Crystal; System; Method; Remark; Result
bare (10-10) surface of AlN; ordered monolayer of the carboxylic acid C12H25NO2 (R-COOH → RCOO* + H*, R = 11-aminoundecyl, H* on a surface anion), 4.32 molecules per nm², 2 per cell; r2SCAN+rVV10 on rev-vdW-DF2 geometries; "this kind of calculation missed its lab check; such changes were mostly too negative"; change in work function on coating (the step in the vacuum level, with no band bending) -0.94 eV
amorphous Ga-Zn oxide (Ga:Zn = 1:5); "O atom (bonded to 4 Zn; 2.89 Å from the defect) at interstitial H (charge -1; as H on metal; nearest metals Zn at 1.6 Å, Ga at 2.6 Å, Zn at 2.7 Å, Zn at 3.0 Å and Ga at 3.0 Å)"; r²SCAN; "not checked against measurements; a learned potential made the glass; usually not the lowest form at this charge; includes a lasting rearrangement of the glass; without the cell's charged background, about 0.2 eV higher per unit of positive charge; with the core hole its sign may differ"; "initial-state O 1s binding-energy shift (relative to its element's mean in the defect-free film) 0.23 eV; initial-state O 1s binding-energy shift (relative to the same atom without the defect) -0.13 eV"
amorphous InGaZnO_x (In/Ga/Zn molar ratio 3/2/1); "O atom (neighbours Ga at 1.93 Å (which has 4 O), In at 2.17 Å (5 O), In at 2.19 Å (5 O), In at 2.20 Å (5 O); 3.79 Å from the defect) at an O vacancy holding one H (charge +1; as H on metal; the missing O was bonded to 3 In; nearest metals In at 2.0 Å, In at 2.5 Å, In at 3.2 Å, In at 3.3 Å and Ga at 3.5 Å)"; r²SCAN; "not checked against measurements; a learned potential made the glass; without the cell's charged background, about 0.2 eV higher per unit of positive charge; with the core hole its sign may differ"; "initial-state O 1s binding-energy shift (relative to its element's mean in the defect-free film) 0.63 eV; initial-state O 1s binding-energy shift (relative to the same atom without the defect) 0.36 eV"
GeO2 on Ge(001); "O atom (bonded to 2 Ge at 1.72 to 1.79 Å with an angle of 136°; 4.2 Å from the defect's centre; 1.5 Å into the amorphous GeO2 from the interface) at interstitial H (charge -1; 3.9 Å into the amorphous GeO2 from the interface) in a stack"; r2SCAN ΔSCF on HSE06 geometries; "atoms' shifts narrowly missed their lab check; one small model of the interface; a bond of the stack has broken"; core-level O 1s binding-energy shift (relative to the same atom without the defect) -0.35 eV